Simulation summary

According to transition-state theory on rev-vdW-DF2//r2SCAN+rVV10, the reaction LaCp3 → La(C5H5)2* + C5H5* (LaCp3 = tris(cyclopentadienyl)lanthanum) on clean (100)-oriented TiN surface (surface cell area 1.16 nm², p = 10 Pa) (remark: this method missed its lab check on sticking probabilities; crowded by its periodic images; the path was followed in a higher electronic state; with estimated vibrations) has a base-10 logarithm of the unimolecular rate constant from the adsorbed state in s⁻¹ at 250 °C of 10.2.
According to transition-state theory on HSE06-D3(BJ)//r2SCAN+rVV10, the reaction MoO2Cl2 → MoO2Cl* + Cl* at a full inhibitor layer of butanethiol (bound by BuSH + OH* → C4H9S* + H2O; 5.8 per nm²) on (0001) facet of hexagonal La₂O₃ bearing 10.0 hydroxyl (OH) groups per square nanometer (surface cell area 1.20 nm², p = 10 Pa) (remark: not checked against measurements; from a constrained structure, not a true saddle; the slab has a lower form; the surface has many forms, and lower ones may exist; with estimated vibrations) has a base-10 logarithm of the unimolecular rate constant from the adsorbed state in s⁻¹ at 400 °C of 1.5.
At the transition-state theory on optB88-vdW//r2SCAN+rVV10 level, the reaction RuCp2 → Ru(C5H5)* + C5H5* (opening one of the surface's Si-Si bonds; RuCp2 = bis(cyclopentadienyl)ruthenium) on hydrogen-terminated silicon (110) surface with one H atom on each topmost Si (surface cell area 1.25 nm², p = 10 Pa) (remark: r2SCAN+rVV10 missed its lab check on sticking probabilities; from a constrained structure, not a true saddle; with estimated vibrations) shows a base-10 logarithm of the unimolecular rate constant from the adsorbed state in s⁻¹ at 250 °C of -17.0.
According to transition-state theory on optB88-vdW//r2SCAN+rVV10, the reaction MoCl5 → MoCl4* + Cl* at a full inhibitor layer of phenol (bound by phenol → C6H5O* + ½ H2; 2.7 per nm²), less one molecule per cell, on clean W(110) (surface cell area 1.48 nm², p = 10 Pa) (remark: not checked against measurements; with estimated vibrations) has a base-10 logarithm of the unimolecular rate constant from the adsorbed state in s⁻¹ at 400 °C of 11.9.
According to transition-state theory on r2SCAN+rVV10, the reaction O-H* + Ru(EtCp)(NC4H4) → O-Ru(NC4H4)* + EtCpH (Ru(EtCp)(NC4H4) = (ethylcyclopentadienyl)(pyrrolyl)ruthenium) on amorphous WO₃ slab with a surface OH density of 4.1 per nm², modeling the native oxide on tungsten (surface cell area 1.46 nm², p = 10 Pa) (remark: this method missed its lab check on sticking probabilities; a lower path may exist; one patch of a glass that a learned potential made) has a base-10 logarithm of the unimolecular rate constant from the adsorbed state in s⁻¹ at 250 °C of -1.6.
According to transition-state theory on rev-vdW-DF2//r2SCAN+rVV10, the reaction O-[C3H9Si]* + Hf(OtBu)4 → O-Hf(OtBu)3* + [C3H9Si]OtBu (Hf(OtBu)4 = tetrakis(tert-butoxo)hafnium) at a full inhibitor layer of (dimethylamino)trimethylsilane (bound by SiMe3(NMe2) + H* → SiC3H9* + C2H7N; 2.5 per nm²) on amorphous HfO₂ film surface with an areal OH density of 6.7/nm² (surface cell area 1.19 nm², p = 10 Pa) (remark: not checked against measurements; crowded by its periodic images; one patch of a glass that a learned potential made; with estimated vibrations) has a base-10 logarithm of the unimolecular rate constant from the adsorbed state in s⁻¹ at 250 °C of -10.4.
According to transition-state theory on rev-vdW-DF2//r2SCAN+rVV10, the reaction Ru(tmm)(CO)3 → Ru(tmm)(CO)2* + CO* (Ru(tmm)(CO)3 = tricarbonyl(trimethylenemethane)ruthenium) at a full inhibitor layer of aniline (bound by aniline → C6H6N* + ½ H2; 3.9 per nm²), less one molecule per cell, on bare Cu(100) (1.01 nm² cell, gas at 10 Pa) (remark: not checked against measurements; from a constrained structure, not a true saddle; the inhibitors move aside, over an unknown barrier; the top may be a constrained point on the way into the layer; with estimated vibrations) has a base-10 logarithm of the unimolecular rate constant from the adsorbed state in s⁻¹ at 250 °C of 5.3, a base-10 logarithm of the reverse rate coefficient in s⁻¹ at 250 °C of 11.4 and a log10 of the forward turnover frequency in s⁻¹ at 250 °C, neglecting the reverse reaction of -3.6.
At the transition-state theory on rev-vdW-DF2//r2SCAN+rVV10 level, the reaction Ru(tmm)(CO)3 → Ru(tmm)(CO)3* (between the inhibitors; Ru(tmm)(CO)3 = tricarbonyl(trimethylenemethane)ruthenium) at a full inhibitor layer of (3-aminopropyl)triethoxysilane (bound by APTES → SiC9H22NO3* + ½ H2; 1.3 per nm²) on clean Ru(0001) (surface cell area 1.57 nm², p = 10 Pa) (remark: not checked against measurements; from a constrained structure, not a true saddle; the top may be a constrained point on the way into the layer; with estimated vibrations) shows a base-10 logarithm of the unimolecular rate constant from the adsorbed state in s⁻¹ at 250 °C of 7.2.